First-principles data

At the r2SCAN level, θ-CuAl₂(001) (Al-term.) + 1 H(ads) per cell (144 Å² surface cell) (remark: not checked against measurements) shows a share of surface-reflected electrons that conserve k∥ of 0.96 and a proportion of electrons scattered into another band on reflection of 0.15.
According to r2SCAN+rVV10, AlCl₃ on an initially clean, non-crystalline Al₂O₃ surface (coverage 0.90 per nm², intact) (remark: partly dissociated, with a bond stretched by over 18%; one small patch, and a learned potential made the glass; a bond of the surface opens) has a shortest bond length between an Cl atom of the adsorbate and an Al atom of the surface of 2.18 Å, a shortest bond length between an Al atom of the adsorbate and an O atom of the surface of 1.82 Å and a largest adsorption-induced change in Al-Cl bond length of 0.540 Å.
At the r2SCAN level, a Ga atom (bonded to 5 O; 3.53 Å from the defect) at an O vacancy holding one H (charge -1; as H on metal; the missing O was bonded to 1 Ga and 2 Zn; nearest metals Zn at 1.3 Å, Zn at 1.6 Å, Ga at 1.7 Å, In at 3.1 Å and Zn at 3.5 Å) in low-density amorphous structure of InGaZnO₄ at 5.24 grams per cubic centimetre (remark: not checked against measurements; a learned potential made the glass; metals trap two of the electrons, and in HSE06 such forms are almost never as stable as charge +1; without the cell's charged background, about 0.2 eV higher per unit of positive charge; with the core hole its sign may differ) shows a Ga 1s binding energy shift without final-state effects, relative to the Ga average in the defect-free film of -0.12 eV and an initial-state Ga 1s core-level binding energy shift relative to the same atom in the defect-free structure of -0.10 eV.
According to r2SCAN, lutetium and tantalum co-doped tetragonal-phase ZrO₂ (P42/nmc), at 12.5% and 12.5% of cation sites, respectively (stress-free, one quasi-random Zr24Lu4Ta4O64 cell) (remark: the same calculation in r2SCAN+rVV10 missed its lab check) has a mean static k value at fixed strain of 39.6, a smallest principal component of the clamped static dielectric tensor of 22.0, an intermediate principal low-frequency dielectric constant at constant strain, ionic plus electronic of 47.6 and a largest principal static dielectric constant at fixed strain of 49.3.
At the transition-state theory on optB88-vdW//r2SCAN+rVV10 (no better than guessing on published processes) level, the initial uptake of MoO2Cl2 after the inhibitor benzenethiol (100 Pa; a layer with a one-molecule gap in each cell wherever it stays) on bare Mo(110) vs. amorphous Si₃N₄ (4.3 nm⁻² NH₂, 4.3 nm⁻² NH) (precursor at 10 Pa) (remark: r2SCAN+rVV10 missed its lab check on sticking probabilities; first steps on ideal surfaces, not a film's selectivity; one patch of a glass that a learned potential made; the slab has a lower form; this approach missed its lab check on selectivity; uptake on Mo(110) may be too high) shows a log10 of the uptake rate ratio of Mo(110) to Si₃N₄ at 400 °C of 5.7 and a log10 of the uptake rate ratio of Mo(110) to Si₃N₄ at 550 °C of 5.3.
At the HSE06 on r2SCAN geometries level, an O atom (neighbours Ga at 1.84 Å (which has 4 O), Ga at 1.91 Å (3 O), Ga at 2.00 Å (5 O); 3.38 Å from the defect) at an O vacancy holding one H (charge 0; as H on metal; the missing O was bonded to 3 Ga; nearest metals Ga at 1.8 Å, Ga at 2.0 Å, Ga at 2.1 Å, Ga at 3.2 Å and Ga at 3.4 Å) in a-Ga-Zn-O (cation ratio Ga:Zn = 5:1) (remark: not checked against measurements; a learned potential made the glass; it may ionize in a larger cell; this form is never the stable one in HSE06) shows an isotropic component of the ¹⁷O hyperfine tensor of -76.8 MHz, a principal ¹⁷O hyperfine coupling constant of smallest magnitude of -67.0 MHz, a ¹⁷O HFC tensor principal value of intermediate magnitude of -67.2 MHz and a ¹⁷O hyperfine tensor eigenvalue of greatest magnitude of -96.2 MHz.
At the optB88-vdW//rev-vdW-DF2 level, Mo(C₆H₆)₂ adsorbed on the Mo (111) facet (remark: the same calculation in rev-vdW-DF2 missed its lab check on binding energies) shows an adsorption Gibbs free energy ΔG_ads(T, p) at T = 200 °C and p = 10 Pa, harmonic approximation of -0.21 eV, an adsorption Gibbs free energy ΔG_ads(T, p) at T = 300 °C and p = 10 Pa, harmonic approximation of 0.04 eV and an adsorption Gibbs free energy ΔG_ads(T, p) at T = 400 °C and p = 10 Pa, harmonic approximation of 0.30 eV.
According to r2SCAN ΔSCF on r2SCAN+rVV10 geometries, a surface Si atom (bonded to O and 2 Si, and to O of the adsorbate; 1.5 Å below the adsorbate-free surface's top heavy atom) beside reacted CF3COOH (inserted into a surface Si-Si bond) on Si(100)-(2×1):H,OH with one of each on every dimer and all OH along the same edge of the row (coverage 0.85 per nm²) (remark: other products may be lower) has a Si 2p3/2 binding energy (referenced to the vacuum level of the adsorbate-free surface, calibrated to one measured line) of 105.36 eV, a ΔEB(Si 2p3/2) relative to the substrate line of 1.79 eV, an initial-state term of ΔEB(Si 2p3/2) relative to the substrate line of 1.03 eV and a final-state contribution to the Si 2p3/2 core-level shift relative to the substrate peak of 0.76 eV.